Pt5Rh [P-62m] by WC (remark: doubtful) => mean density of states in a window of roughly ±0.2 eV centred on EF 1.993 states/eV per atom
BaCaPBr [R3m] by PBEsol => min. optical phonon freq. at Γ (imag. as negative) 67.51 cm-1, average ε∞ 6.045, κl,avg (300 K) 1.342 W/m-K, κL (⊥ c, 300 K) 1.559 W/m-K, lattice thermal conductivity parallel to c (300 K) 0.908 W/m-K, mean κ_lat of the monoisotopic crystal at T = 300 K 1.348 W/m-K
Cu2Ag2SnSb [P4mm] by MACE-MPA-0 (machine-learned potential) => formation enthalpy 0.1 eV/atom
C6N6O3 [P63/m], at 2 GPa by rVV10 (remark: without LO-TO splitting) => highest-frequency Γ mode without LO–TO splitting 2179 cm-1
PtS6F2 [C2/m] by rVV10 (remark: without LO-TO splitting) => highest-frequency Γ mode without LO–TO splitting 508 cm-1
In5AlP3As3 [P3m1] by r²SCANh => calculated minimum vertical band gap 1.275 eV
Sc2SbBi [P6_3/mmc], under 4 GPa pressure by vdW-DF3-opt1 => mean density of states in a window of roughly ±0.2 eV centred on EF 0.232 states/eV per atom
VWN2 [P-62m] by PBEsol => formation enthalpy -0.9 eV/atom